Calculated properties

crystal & space group & system & functional & energy of formation [eV/atom] & experimental value \\
\hline
Sc$_{3}$MgC$_{2}$ & P6$_{3}$/mmc, No. 194 & - & r²SCAN & -0.50 & - \\
SrMgSn2O6 & P42/nmc & - & r²SCAN & -2.35 & - \\
Ni$_{12}$Cu$_{2}$Al$_{13}$Ge$_{2}$ & P$\bar{3}$m1, No. 164 & - & r²SCAN & -0.54 & - \\
Ba$_{3}$SnSi$_{3}$Se & Pnma, No. 62 & - & r2SCAN+rVV10 & -0.95 & - \\
copper(II) sulfide (CuS) & R$\bar{3}$m, No. 166 & treated as non-magnetic & r²SCAN & -0.10 & CuS (P63/mmc): formation enthalpy = -53.1 kJ/mol (298 K) \\
Ag2InGaSe4 & I-4 & - & r2SCAN+rVV10 & -0.50 & - \\
ordered Ge$_{0.125}$Si$_{0.875}$ & R3m, No. 160 & - & r²SCAN & 0.01 & - \\
RbLi2TaSi4O12 & C2 & - & r²SCAN & -2.92 & - \\
Mn$_{2}$Ni$_{3}$Bi$_{4}$ & P4$_{2}$/m, No. 84 & - & r²SCAN & 0.01 & - \\
NiAs2O6 & P42/mnm & - & HSE & -1.23 & - \\
Ba4Ti8As8O3 & P4/mmm & - & r²SCAN & -1.64 & - \\
Bi$_{2}$CdS$_{4}$ & C2/m, No. 12 & - & r2SCAN+rVV10 & -0.55 & - \\